Q: What does DFT (PBEsol) give for a GaZnPtSr(11-20) slab (space group R3m) (8.7 Å film)?
A: The vacuum work function is 3.57 eV.

Q: What does PBE+D3(BJ) give for neutral In(S) in ordered In0.25Ga0.75Se0.75S0.25 (space group P3m1) (32-atom cell, from the pure elements)?
A: The formation energy is 3.02 eV.

Task: estimate the DFT (PBE) result for the (010) surface of FeCoB (space group Pbcm) (7.5 Å film).
Answer: surface energy γ 3.12 J/m^2

Q: What does DFT (LDA) give for a NiPt2Fe(110) slab (space group P4/mmm) (5.8 Å film)?
A: The net spin moment is 1.14 μ_B/atom.

Task: estimate the DFT (r2SCAN) result for a CdBaAsF(100) slab (space group P4/nmm) (4.4 Å film).
Answer: ionization potential (IP) 3.72 eV

Task: estimate the DFT (PBEsol) result for VWNb2O8 (space group Cmm2) (remark: not the ground state).
Answer: softest optical mode frequency at q = 0 (negative if unstable) 133.3 1/cm

Q: What does DFT (PBEsol) give for Mo(Ta) in Ta2O5 (space group Pmmn) (12.5% Mo) (remark: doubtful)?
A: The M_tot per cell is 0.000 μB and the largest local magnetic moment (spin contribution) is 0.000 μB.

Q: What does DFT (PBE) give for a ReVSi4(100) slab (space group C2/m) (11.6 Å film)?
A: The average nearest-neighbor distance is 2.534 Å, the slab thickness between the outermost nuclei is 10.26 Å and the minimum atomic pair distance r_min is 2.515 Å.

Task: estimate the PET-OMat-S (machine-learned potential) result for Fe3PtNi2 (space group C2/m).
Answer: bulk modulus K 163 GPa

Task: estimate the DFT (PBEsol) result for Sn substituting for Sb (site 2 of 2) in a sheet of GeSb2Se4 (1 in 8) (remark: doubtful).
Answer: M_tot per cell 0.006 μB and largest local magnetic moment (spin contribution) 0.000 μB

Task: estimate the PET-OMat-S+D3(BJ) (machine-learned potential) result for Sn3S5Se (space group Cm) (remark: without LO-TO splitting).
Answer: highest-frequency Γ mode without LO–TO splitting 327 1/cm

Q: What does PBE0+D3(BJ)-ATM give for ordered BiGa0.5Al0.5O3 (space group R3)?
A: The calculated largest spacing between adjacent energy levels near the Fermi level is 4.762 eV and the calculated occupied-unoccupied gap is 4.762 eV.